Calculations on a neutral O vacancy (site 2 of 5) in Ba4Zr3SnO12 in P4/mmm (40-atom cell) with DFT (LDA) (remark: doubtful) yield a net spin moment of the cell of 0.277 μB and a largest spin moment on one atom of 0.057 μB.

With DFT-PBE, we obtain for the Si_Al defect in trigonal ordered Sc0.5Al0.5N in P3m1, #156 (11.1% Si substitution) (remark: doubtful) a net spin moment of the cell of 0.482 μB and a largest spin moment on one atom of 0.037 μB.

Calculations on the neutral Cl_i defect in vacancy-ordered double perovskite cesium hexachloromolybdate(IV) in Fm-3m, #225 (36 atoms per supercell) with DFT-PBEsol yield a net spin moment of the cell of 7.022 μB and a largest spin moment on one atom of 1.657 μB.

Calculations on the neutral V_Al defect (site 1 of 2) in trigonal ordered In0.5Al0.5P in P3m1, #156 (32 atoms per supercell) with DFT-r2SCAN (remark: doubtful: the moment doesn't fit the electron count, so bands are partly filled on this k-mesh) yield a net spin moment of the cell of 1.553 μB and a largest spin moment on one atom of 0.236 μB.

Calculations on the neutral V_Cl defect in cubic AgScCs2Cl6 in Fm-3m, #225 (30 atoms per supercell) with DFT-PBEsol yield a net spin moment of the cell of 1.001 μB and a largest spin moment on one atom of 0.224 μB.

With DFT-PBE, we obtain for the neutral V_In defect in tetragonal In2Ba4S5Te2 in P4/mbm, #127 (26 atoms per supercell) a net spin moment of the cell of 2.931 μB and a largest spin moment on one atom of 0.283 μB.

Calculations on the neutral V_Sb defect (site 2 of 2) in monoclinic SrBaSb4O12 in P2/m, #10 (36 atoms per supercell) with DFT (LDA) yield a net spin moment of the cell of 5 μB and a largest spin moment on one atom of 0.839 μB.

Calculations on the neutral In_As defect in tetragonal ordered InP0.5As0.5 in P-4m2, #115 (32 atoms per supercell) with DFT-PBE (remark: doubtful: the moment doesn't fit the electron count, so bands are partly filled on this k-mesh) yield a net spin moment of the cell of 1.035 μB and a largest spin moment on one atom of 0.138 μB.

Calculations on Al substituting for Si in GeSiO4 in Cc (25% Al) with DFT-PBE yield a net spin moment of the cell of 1 μB and a largest spin moment on one atom of 0.159 μB.

Calculations on the Bi_Sn defect in tetragonal SnSrN2 in P4/nmm, #129 (1-in-8 replacement) with mBJ (remark: doubtful) yield a net spin moment of the cell of 0.252 μB and a largest spin moment on one atom of 0.069 μB.

With DFT-r2SCAN, we obtain for the neutral V_Sc defect (site 1 of 2) in tetragonal ordered Sc0.75In0.25N in I4/mmm, #139 (32 atoms per supercell) (remark: doubtful: the moment doesn't fit the electron count, so bands are partly filled on this k-mesh) a net spin moment of the cell of 2.222 μB and a largest spin moment on one atom of 0.237 μB.

Calculations on Si substituting for P in BP in P63/mmc (1 in 18) with DFT (LDA) (remark: doubtful) yield a net spin moment of the cell of 0.486 μB and a largest spin moment on one atom of 0.154 μB.

Calculations on the neutral Li_i defect in monoclinic Ta2LuYO8 in P2, #3 (24 atoms per supercell) with DFT-r2SCAN yield a net spin moment of the cell of 1 μB and a largest spin moment on one atom of 0.476 μB.

With DFT-PBEsol, we obtain for Ge substituting for N in nitratine (NaNO3) in R-3c (12.5% Ge) a net spin moment of the cell of 0.999 μB and a largest spin moment on one atom of 0.168 μB.

With DFT-PBE, we obtain for the neutral V_Si defect (site 4 of 7) in trigonal Ge5Si7 in P3m1, #156 (48 atoms per supercell) (remark: doubtful) a net spin moment of the cell of 0.222 μB and a largest spin moment on one atom of 0.014 μB.

With DFT-r2SCAN, we obtain for the C_N defect in cubic Ba3NBi in Pm-3m, #221 (25% C substitution) (remark: doubtful: the moment doesn't fit the electron count, so bands are partly filled on this k-mesh) a net spin moment of the cell of 1.125 μB and a largest spin moment on one atom of 0.369 μB.